First-principles data

Compound  Space group  Functional  Bulk modulus K [GPa]
Hf3C2S  P63/mmc  r2SCAN  199